First-principles data

- amorphous InGaZnO₄ generated with a cooling rate of 3 K/ps, O atom (neighbours In at 2.16 Å (which has 6 O), In at 2.18 Å (6 O), In at 2.19 Å (6 O); 3.76 Å from the defect) at an O vacancy (charge 0; the missing O was bonded to 2 Ga and 1 Zn; nearest metals Zn at 1.4 Å, Ga at 1.6 Å, Ga at 2.6 Å, Ga at 3.2 Å and Zn at 3.5 Å): r2SCAN ΔSCF (remark: not checked against measurements; a learned potential made the glass) O 1s core-level binding energy shift relative to the O average in the defect-free film -0.78 eV
- Al₂SiO₅ layer on the (0001) surface of GaN, O atom (bonded to 2 Al at 1.82 to 1.83 Å and 1 Ga at 1.90 Å; 0.9 Å into the amorphous Al2SiO5 from the interface at the Ga face (0001) of GaN) in a stack: HSE06 ΔSCF (remark: atoms' shifts narrowly missed their lab check; one small model of the interface) ΔBE(O 1s) vs. the amorphous Al₂SiO₅ interior mean -0.43 eV
- (101)-oriented α-cristobalite SiO₂ with a single-silanol surface concentration of 4.9 × 10¹⁴ cm⁻², O atom (in a molecule with no bond to the surface; bonded to C and Si; accepting an H bond from O) of intact adsorbed (3-aminopropyl)triethoxysilane, 0.61 nm⁻² coverage: HSE06 ΔSCF on r2SCAN+rVV10 geometries (remark: not checked against measurements) core-level O 1s binding-energy shift (relative to O bonded to C and Si in gaseous APTES) 0.50 eV